Calculated properties

We ran PBEsol on half-Heusler MgCuSb (space group No. 216) and found that its electron-phonon mass enhancement parameter λ is 0.135 and its electronic MFP λ_e (T = 300 K) is 22.89 nm.
When AgAl6 (space group No. 12) is calculated with r2SCAN, the electron-phonon mass enhancement parameter λ is 0.457 and the electronic MFP λ_e (T = 300 K) is 14.05 nm.
When Nb2B3 (space group No. 44) is calculated with PBEsol, the electron-phonon mass enhancement parameter λ is 0.609 and the electronic MFP λ_e (T = 300 K) is 3.730 nm.
When TiNbCo4Al2 (space group No. 25) is calculated with r2SCAN, the electron-phonon mass enhancement parameter λ is 0.393 and the electronic MFP λ_e (T = 300 K) is 2.329 nm.
We ran r2SCAN on Ta2ZrMoP4 (space group No. 25) (remark: doubtful) and found that its electron-phonon mass enhancement parameter λ is 0.115 and its electronic MFP λ_e (T = 300 K) is 15.52 nm.
When Ru2Cu (space group No. 139) is calculated with r2SCAN (remark: doubtful), the electron-phonon mass enhancement parameter λ is 0.295.
We ran r2SCAN on Nb3C (space group Cmcm) and found that its electron-phonon mass enhancement parameter λ is 0.485 and its electronic MFP λ_e (T = 300 K) is 5.549 nm.
When WZn7 (space group No. 225) is calculated with r2SCAN, the electron-phonon mass enhancement parameter λ is 0.261 and the electronic MFP λ_e (T = 300 K) is 12.30 nm.
When elemental tantalum (Ta) (space group No. 229) is calculated with r2SCAN, the electron-phonon mass enhancement parameter λ is 1.012 and the electronic MFP λ_e (T = 300 K) is 3.384 nm. Experiment gives it an electron–phonon coupling constant of 0.69 (tunnelling).
We ran r2SCAN on rutile osmium(IV) oxide (under +3.6% shear between [110] and [001]) and found that its electron-phonon mass enhancement parameter λ is 0.328 and its electronic MFP λ_e (T = 300 K) is 10.03 nm.
We ran PBEsol on Ru2Pt (space group C2/c) and found that its electron-phonon mass enhancement parameter λ is 0.497 and its electronic MFP λ_e (T = 300 K) is 4.469 nm.
When VNb3 (space group No. 225) (fixed TiNb3 cell) is calculated with PBEsol, the electron-phonon mass enhancement parameter λ is 1.628 and the electronic MFP λ_e (T = 300 K) is 1.724 nm.
When tungsten diphosphide (WP2) (space group No. 12) (under +1.8% shear between [100] and [010]) is calculated with PBEsol, the electron-phonon mass enhancement parameter λ is 0.331 and the electronic MFP λ_e (T = 300 K) is 6.247 nm.
When BaZn2SiGe (space group No. 44) is calculated with r2SCAN, the electron-phonon mass enhancement parameter λ is 0.475 and the electronic MFP λ_e (T = 300 K) is 6.707 nm.
When ScRhPtZn (space group No. 216) is calculated with PBEsol, the electron-phonon mass enhancement parameter λ is 0.224 and the electronic MFP λ_e (T = 300 K) is 17.23 nm.
When NbTaMo4 (space group No. 35) is calculated with r2SCAN, the electron-phonon mass enhancement parameter λ is 0.295 and the electronic MFP λ_e (T = 300 K) is 15.16 nm.
When TiMoSi4 (space group C2/m) is calculated with r2SCAN, the electron-phonon mass enhancement parameter λ is 0.304 and the electronic MFP λ_e (T = 300 K) is 10.11 nm.
We ran r2SCAN on SrCaAu2 (space group No. 38) and found that its electron-phonon mass enhancement parameter λ is 0.329 and its electronic MFP λ_e (T = 300 K) is 10.28 nm.
We ran r2SCAN on BaAuSi (space group Pmma) (on the lattice of SrAuSi) and found that its electron-phonon mass enhancement parameter λ is 0.404 and its electronic MFP λ_e (T = 300 K) is 8.948 nm.
We ran PBEsol on MnP-type nickel monosilicide (uniaxially strained by -2% along [001]) and found that its electron-phonon mass enhancement parameter λ is 0.197 and its electronic MFP λ_e (T = 300 K) is 16.54 nm.
When Ta3Mo (space group Immm) is calculated with PBEsol, the electron-phonon mass enhancement parameter λ is 0.550 and the electronic MFP λ_e (T = 300 K) is 6.337 nm.
When Zr6CdGa (space group Pm-3) is calculated with r2SCAN, the electron-phonon mass enhancement parameter λ is 0.209 and the electronic MFP λ_e (T = 300 K) is 10.10 nm.
We ran PBEsol on La2Al3Ge (space group No. 25) and found that its electron-phonon mass enhancement parameter λ is 0.357 and its electronic MFP λ_e (T = 300 K) is 5.929 nm.
We ran r2SCAN on MgPtPdSn (space group F-43m) and found that its electron-phonon mass enhancement parameter λ is 0.720 and its electronic MFP λ_e (T = 300 K) is 7.405 nm.
We ran r2SCAN on TiTa2Mo (space group No. 216) and found that its electron-phonon mass enhancement parameter λ is 1.391 and its electronic MFP λ_e (T = 300 K) is 1.794 nm.
When MoTaW4 (space group No. 65) is calculated with r2SCAN, the electron-phonon mass enhancement parameter λ is 0.210 and the electronic MFP λ_e (T = 300 K) is 22.26 nm.
We ran r2SCAN on Ta7Ir (space group No. 200) and found that its electron-phonon mass enhancement parameter λ is 0.687 and its electronic MFP λ_e (T = 300 K) is 2.541 nm.
We ran PBEsol on Pt (space group Fm-3m) (+1% biaxial strain in the (110) plane, other dimensions held) and found that its electron-phonon mass enhancement parameter λ is 0.570 and its electronic MFP λ_e (T = 300 K) is 5.423 nm. As measured, unstrained Pt (Fm-3m) has an electron–phonon coupling constant of 0.6 (empirical, from tunnelling, Tc and specific heat).
We ran PBEsol on TiMo2Cu (space group F-43m) (remark: doubtful) and found that its electron-phonon mass enhancement parameter λ is 1.197 and its electronic MFP λ_e (T = 300 K) is 1.407 nm.
When ZrNbW4 (space group No. 216) is calculated with r2SCAN, the electron-phonon mass enhancement parameter λ is 0.295 and the electronic MFP λ_e (T = 300 K) is 10.52 nm.
When CdZrZnSn (space group No. 47) is calculated with r2SCAN, the electron-phonon mass enhancement parameter λ is 0.271 and the electronic MFP λ_e (T = 300 K) is 14.33 nm.
We ran r2SCAN on ZrTiN2 (space group No. 51) and found that its electron-phonon mass enhancement parameter λ is 0.551 and its electronic MFP λ_e (T = 300 K) is 5.040 nm.